Computed values

r2SCAN gives tetragonal Na4Ag4SeSTe2 (I4mm) (ε_biax = +3.6% in the (001) plane) a strain energy per atom of 9.270 meV per atom and a direction-averaged in-plane stress σip (positive for tension) of 1.637 GPa.
PET-OMAD-S (machine-learned potential) predicts that trigonal WMoN2 (P-3m1) (+3% (11-20) biaxial strain, out-of-plane dimension fixed) has a strain energy per atom of 45.13 meV per atom and a direction-averaged in-plane stress σip (positive for tension) of 23.02 GPa.
PBEsol gives HfZrO4 (Pmmn) (-0.8% uniaxial strain along [100]) a strain energy per atom of 0.580 meV per atom and an applied uniaxial stress (σ > 0 for tension) of -1.980 GPa.
PET-OMat-S (machine-learned potential) predicts that cubic K2PtH6 (potassium hexahydridoplatinate(IV)) (Fm-3m) (+2.4% (110) biaxial strain, out-of-plane dimension fixed) has a strain energy per atom of 1.933 meV per atom and a direction-averaged in-plane stress σip (positive for tension) of 0.796 GPa.
SevenNet-l3i5+D3(BJ) (machine-learned potential) predicts that HgS (P63mc) (-1.5% biaxial strain in the (10-10) plane) has a strain energy per atom of 2.070 meV per atom and a direction-averaged in-plane stress σip (positive for tension) of -0.843 GPa.
GFN1-xTB (tight binding) predicts that orthorhombic Ga2AlAs3 (Imm2) (ε_biax = +1.5% in the (001) plane) has a strain energy per atom of 2.531 meV per atom and a direction-averaged in-plane stress σip (positive for tension) of 1.129 GPa.
revTPSS gives L12 Pt3Ga (Pm-3m) (+1.5% uniaxial strain along [001]) (remark: doubtful) a strain energy per atom of 2.055 meV per atom.
PBE gives rhombohedral HgB2TiO6 (R-3) (+1.5% (0001) biaxial strain, out-of-plane dimension fixed) a strain energy per atom of 5.482 meV per atom and a direction-averaged in-plane stress σip (positive for tension) of 5.215 GPa.
PBEsol gives monoclinic Co6Pd (C2/m) (-3% (100) biaxial strain, out-of-plane dimension fixed) (remark: doubtful) a strain energy per atom of 34.53 meV per atom.
PET-OMAD-S (machine-learned potential) gives WC-type molybdenum monophosphide (ε_biax = -1% in the (10-10) plane) a strain energy per atom of 3.570 meV per atom and a direction-averaged in-plane stress σip (positive for tension) of -3.996 GPa.
GFN1-xTB (tight binding) predicts that cubic SiGe7 (P-43m) (+1.6% (111) biaxial strain, out-of-plane dimension fixed) has a strain energy per atom of 5.884 meV per atom and a direction-averaged in-plane stress σip (positive for tension) of 2.314 GPa.
MACE-MPA-0 (machine-learned potential) gives a sheet of WReS3Se (-1.5% uniaxial strain in its plane, at right angles to a shortest lattice vector) a strain energy per atom of 2.115 meV per atom and a uniaxial membrane stress (negative in compression) of -1.471 N/m.
PET-OMat-S (machine-learned potential) gives orthorhombic Hf3ZrO8 (Pmm2) (ε_biax = +0.8% in the (001) plane) a strain energy per atom of 2.527 meV per atom and a direction-averaged in-plane stress σip (positive for tension) of 4.402 GPa.
PBE+D3(BJ) predicts that monoclinic In6Ga2Te3Se5 (Pm) (ε_biax = -2% in the (001) plane) has a strain energy per atom of 5.669 meV per atom and a direction-averaged in-plane stress σip (positive for tension) of -1.531 GPa.
PBEsol gives TaNbO5 (Pmc21) (+1.2% biaxial strain in the (010) plane) a strain energy per atom of 0.532 meV per atom and a direction-averaged in-plane stress σip (positive for tension) of 0.789 GPa.
PBE gives hexagonal Be2YN2Cl (P-6m2) (+1.6% (0001) biaxial strain, out-of-plane dimension fixed) a strain energy per atom of 5.643 meV per atom and a direction-averaged in-plane stress σip (positive for tension) of 5.007 GPa.
RPBE gives MgZnO2 (R3m) (+1.2% biaxial strain in the (0001) plane) a strain energy per atom of 2.478 meV per atom and a direction-averaged in-plane stress σip (positive for tension) of 2.711 GPa.
EAM (force field) gives tetragonal CoFe3 (P4/mmm) (ε_biax = +1.5% in the (001) plane) a strain energy per atom of 2.721 meV per atom and a direction-averaged in-plane stress σip (positive for tension) of 2.569 GPa.
MACE-MPA-0+D3(BJ) (machine-learned potential) gives a 2D form of HfZrSe4 (+2.4% in-plane uniaxial strain perpendicular to the shortest lattice vector, other dimensions fixed) a strain energy per atom of 4.776 meV per atom and a uniaxial membrane stress (negative in compression) of 1.515 N/m.
EAM (force field) predicts that rhombohedral CoNi3 (R-3m) (+3% (0001) biaxial strain, out-of-plane dimension fixed) has a strain energy per atom of 20.29 meV per atom and a direction-averaged in-plane stress σip (positive for tension) of 9.969 GPa.
PET-OMat-S (machine-learned potential) gives cubic Li3SrAlTe4 (P-43m) (ε_biax = -2% in the (001) plane) a strain energy per atom of 3.959 meV per atom and a direction-averaged in-plane stress σip (positive for tension) of -1.004 GPa.
MACE-MPA-0+D3(BJ) (machine-learned potential) gives rhombohedral Zr3Si3N8 (R3) (+1% [0001] uniaxial strain) a strain energy per atom of 0.826 meV per atom and an applied uniaxial stress (σ > 0 for tension) of 2.259 GPa.
EAM (force field) gives monoclinic WMo (P2/m) (ε_biax = +2% in the (001) plane) a strain energy per atom of 19.33 meV per atom and a direction-averaged in-plane stress σip (positive for tension) of 9.564 GPa.
PBEsol predicts that rhombohedral BaAl2B2O7 (R32) (ε_biax = +3% in the (0001) plane) has a strain energy per atom of 14.08 meV per atom and a direction-averaged in-plane stress σip (positive for tension) of 5.378 GPa.